Simulation summary

Formula; Case; Theory; Remark; Result
reaction Ir(C2H4)2(Cp)* → Ir(cyclo[CCHCHCHCH])(C2H4)2* + H* on Ir(111); -; harmonic transition-state theory on optB88-vdW//rev-vdW-DF2; "the same calculation in rev-vdW-DF2 missed its lab check on barriers; the barrier may be too low, as DFT didn't follow the whole path; no saddle, as the path falls straight to the products"; "log₁₀ of the forward rate constant kf (s⁻¹) at 200 °C 11.7; log₁₀ of the forward rate constant kf (s⁻¹) at 300 °C 12.0; log₁₀ of the forward rate constant kf (s⁻¹) at 400 °C 12.1"
the reaction Rh(MeCp)(chd)* → Rh(MeCp)* + chd* on Rh(211) precovered with 7.9 O per nm²; 1.78 nm² cell, chd: 1,3-cyclohexadiene; harmonic transition-state theory on rev-vdW-DF2; "this method missed its lab check on clean surfaces' barriers; the layer rearranges into a higher form than its reference, and a lower one may exist; an adsorbate's ring lies on the surface, and has nearly left its metal; the barrier may be too high, as the path starts above the reactants' lowest state; the surface itself rearranges; may be too fast, as any rise to the separated fragments isn't counted"; "log₁₀ of the forward rate constant kf (s⁻¹) at 200 °C 2.1; log₁₀ of the forward rate constant kf (s⁻¹) at 300 °C 3.9; log₁₀ of the forward rate constant kf (s⁻¹) at 400 °C 5.2"
reaction Ru(MeCp)2* → Ru(cyclo[C(CH2)CHCHCHCH])(MeCp)* + H* on Ru(0001) precovered with 7.5 NH per nm²; in-plane cell area 1.59 nm²; harmonic transition-state theory on rev-vdW-DF2; "this method missed its lab check on clean surfaces' barriers; the layer has a lower arrangement that the search missed; may be too fast, as any rise to the separated fragments isn't counted"; "log₁₀ of the forward rate constant kf (s⁻¹) at 200 °C 4.3; log₁₀ of the forward rate constant kf (s⁻¹) at 300 °C 5.8; log₁₀ of the forward rate constant kf (s⁻¹) at 400 °C 6.8"
the reaction CH3CH(CH3)CH3* → CH3CH(CH2)CH3* + H* on Al/Cu-terminated θ-CuAl2(101); -; harmonic transition-state theory on rev-vdW-DF2; this method missed its lab check on barriers; "log₁₀ of the forward rate constant kf (s⁻¹) at 200 °C -3.6; log₁₀ of the forward rate constant kf (s⁻¹) at 300 °C -0.8; log₁₀ of the forward rate constant kf (s⁻¹) at 400 °C 1.1; common logarithm of the rate constant of the back reaction in s⁻¹ per site, at 300 °C and unit coverages 1.1; log10 of the reactive sticking coefficient at 300 °C -13.2"
the reaction HBr* → Br* + H* on Al-terminated D023-ZrAl3(110); -; harmonic transition-state theory on optB88-vdW//rev-vdW-DF2; the same calculation in rev-vdW-DF2 missed its lab check on barriers; "log₁₀ of the forward rate constant kf (s⁻¹) at 200 °C 12.1; log₁₀ of the forward rate constant kf (s⁻¹) at 300 °C 12.2; log₁₀ of the forward rate constant kf (s⁻¹) at 400 °C 12.2; common logarithm of the rate constant of the back reaction in s⁻¹ per site, at 300 °C and unit coverages -3.8; log10 of the reactive sticking coefficient at 300 °C -0.1"
reaction CH2* → CH* + H* on Si-terminated MnP-type RhSi(011) (axes b < a < c) precovered with 12.6 Si per nm²; in-plane cell area 1.58 nm²; harmonic transition-state theory on rev-vdW-DF2; "this method missed its lab check on clean surfaces' barriers; the search may have missed a lower arrangement of the layer"; "log₁₀ of the forward rate constant kf (s⁻¹) at 200 °C -0.5; log₁₀ of the forward rate constant kf (s⁻¹) at 300 °C 1.9; log₁₀ of the forward rate constant kf (s⁻¹) at 400 °C 3.6; common logarithm of the rate constant of the back reaction in s⁻¹ per site, at 300 °C and unit coverages -2.4"
reaction AlH3(N(CH3)3)* → AlH3* + N(CH3)3* on Al-terminated γ-TiAl(110) precovered with 8.8 Cl per nm²; in-plane cell area 1.37 nm²; harmonic transition-state theory on rev-vdW-DF2; "this method missed its lab check on clean surfaces' barriers; the surface itself rearranges; the layer rearranges into a lower form than its reference; an adsorbed state may be short-lived; it may split as it lands; the layer has a lower arrangement that the search missed; counts from the reactant's rearranged layer; the search may have missed a lower arrangement of the layer; may include a further rebuilding of the surface; the layer is metastable; only an estimate, as no saddle converged; may be too fast, as any rise to the separated fragments isn't counted"; "log₁₀ of the forward rate constant kf (s⁻¹) at 200 °C 2.3; log₁₀ of the forward rate constant kf (s⁻¹) at 300 °C 4.3; log₁₀ of the forward rate constant kf (s⁻¹) at 400 °C 5.7"
(CH3)2NNH2* dissociation to CH3N(CH2)NH2* and H* on the Mo(110) surface at a Cp precoverage of 2.3 nm⁻²; in-plane cell area 1.75 nm²; harmonic transition-state theory on r²SCAN+rVV10//rev-vdW-DF2; "the same calculation in rev-vdW-DF2 missed its lab check on clean surfaces' barriers; may be too fast, as any rise to the separated fragments isn't counted"; "log₁₀ of the forward rate constant kf (s⁻¹) at 200 °C 9.9; log₁₀ of the forward rate constant kf (s⁻¹) at 300 °C 10.3; log₁₀ of the forward rate constant kf (s⁻¹) at 400 °C 10.6"
reaction CuH* + H* → Cu* + H2* on Al/Cu-terminated η2-CuAl(001) (axes b < c < a); -; harmonic transition-state theory on r²SCAN+rVV10//rev-vdW-DF2; "the same calculation in rev-vdW-DF2 missed its lab check on barriers; the saddle is only one stage's, and another may be higher; a lower minimum lies just before the saddle; DFT didn't follow the whole path"; "log10 of the forward rate constant in s⁻¹ at 200 °C, per site at unit coverages 4.1; log10 of the forward rate constant in s⁻¹ at 300 °C, per site at unit coverages 6.3; log10 of the forward rate constant in s⁻¹ at 400 °C, per site at unit coverages 7.3"
the reaction Al(CH3)2Cl* → Al(CH3)Cl* + CH3* on Al-terminated Ni2Al3(10-11); -; harmonic transition-state theory on rev-vdW-DF2; this method missed its lab check on barriers; "log₁₀ of the forward rate constant kf (s⁻¹) at 200 °C 10.4; log₁₀ of the forward rate constant kf (s⁻¹) at 300 °C 10.8; log₁₀ of the forward rate constant kf (s⁻¹) at 400 °C 11.1; common logarithm of the rate constant of the back reaction in s⁻¹ per site, at 300 °C and unit coverages 7.7; log10 of the reactive sticking coefficient at 300 °C 0.0"
the reaction Co(EtCp)2* → Co(cyclo[C(CHCH3)CHCHCHCH])(EtCp)* + H* on Si-terminated CoSi2(111) precovered with 8.1 H per nm²; 1.49 nm² cell; harmonic transition-state theory on optB88-vdW//rev-vdW-DF2; "the same calculation in rev-vdW-DF2 missed its lab check on clean surfaces' barriers; the layer has a lower arrangement that the search missed; may be too fast, as any rise to the separated fragments isn't counted"; "log₁₀ of the forward rate constant kf (s⁻¹) at 200 °C 1.3; log₁₀ of the forward rate constant kf (s⁻¹) at 300 °C 3.4; log₁₀ of the forward rate constant kf (s⁻¹) at 400 °C 4.8"
reaction Si2Cl6* → 2 SiCl3* on Si-terminated PtSi(011) (axes b < a < c) precovered with 3.8 CH2CHCH2 per nm²; in-plane cell area 1.58 nm²; harmonic transition-state theory on rev-vdW-DF2; "this method missed its lab check on clean surfaces' barriers; the barrier may be too low, as DFT didn't follow the whole path; DFT didn't follow the whole path; may be too fast, as any rise to the separated fragments isn't counted"; "log₁₀ of the forward rate constant kf (s⁻¹) at 200 °C -1.0; log₁₀ of the forward rate constant kf (s⁻¹) at 300 °C 1.4; log₁₀ of the forward rate constant kf (s⁻¹) at 400 °C 3.1; log10 of the reactive sticking probability at 300 °C, assuming no blocking by the layer -10.7"
the reaction Ni(CH3N(CH3)CH2CHN(CH3)CH3)Cl2* → NiCl2* + CH3N(CH3)CH2CHN(CH3)CH3* on Al-terminated NiAl(100); -; harmonic transition-state theory on RPBE//rev-vdW-DF2; "the saddle has no imaginary mode on a rigid slab; an earlier saddle may be higher"; "log₁₀ of the forward rate constant kf (s⁻¹) at 200 °C 12.5; log₁₀ of the forward rate constant kf (s⁻¹) at 300 °C 12.6; log₁₀ of the forward rate constant kf (s⁻¹) at 400 °C 12.7; common logarithm of the rate constant of the back reaction in s⁻¹ per site, at 300 °C and unit coverages 9.5"
loss of one H atom from adsorbed CH2CHCHCO to the Al/Ru-terminated RuAl(110) surface, leaving CH2CCHCO* and H*; -; harmonic transition-state theory on optB88-vdW//rev-vdW-DF2; the same calculation in rev-vdW-DF2 missed its lab check on barriers; "log₁₀ of the forward rate constant kf (s⁻¹) at 200 °C 7.4; log₁₀ of the forward rate constant kf (s⁻¹) at 300 °C 8.5; log₁₀ of the forward rate constant kf (s⁻¹) at 400 °C 9.3; common logarithm of the rate constant of the back reaction in s⁻¹ per site, at 300 °C and unit coverages 7.5; log10 of the reactive sticking coefficient at 300 °C 0.0"
elementary step SiCl2F* → SiCl2* + F* on the Si-terminated ZrSi2(021) surface, axes c < a < b; -; harmonic transition-state theory on rev-vdW-DF2; this method missed its lab check on barriers; "log₁₀ of the forward rate constant kf (s⁻¹) at 200 °C 3.1; log₁₀ of the forward rate constant kf (s⁻¹) at 300 °C 4.7; log₁₀ of the forward rate constant kf (s⁻¹) at 400 °C 5.8; common logarithm of the rate constant of the back reaction in s⁻¹ per site, at 300 °C and unit coverages 3.6"
the reaction SiHCl3* → SiCl3* + H* on Si-terminated Mo3Si(110) precovered with 8.9 Si per nm²; 1.35 nm² cell; harmonic transition-state theory on RPBE//rev-vdW-DF2; "may be too fast, as any rise to the separated fragments isn't counted; the reactant is unbound in this method, so this means little"; "log₁₀ of the forward rate constant kf (s⁻¹) at 200 °C 2.9; log₁₀ of the forward rate constant kf (s⁻¹) at 300 °C 4.5; log₁₀ of the forward rate constant kf (s⁻¹) at 400 °C 5.6"
Si2H6* → SiH3SiH2* + H* step on Co/Si-terminated CoSi(100) carrying 3.2 preadsorbed N,N'-dimethylacetamidinate (Me-amd) ligands per nm²; 1.56 nm² cell, Me-amd: N,N'-dimethylacetamidinate; harmonic transition-state theory on optB88-vdW//rev-vdW-DF2; "the same calculation in rev-vdW-DF2 missed its lab check on clean surfaces' barriers; it may split as it lands; the layer has a lower arrangement that the search missed"; "log₁₀ of the forward rate constant kf (s⁻¹) at 200 °C 12.3; log₁₀ of the forward rate constant kf (s⁻¹) at 300 °C 12.5; log₁₀ of the forward rate constant kf (s⁻¹) at 400 °C 12.6"